| formula | symmetry | functional | mass density [g/cc] | energy relative to competing phases [meV/atom] |
|---|---|---|---|---|
| Sr₂ZrSnSi₂O₁₀ | P2₁/c | HSE | 4.71 | 15 |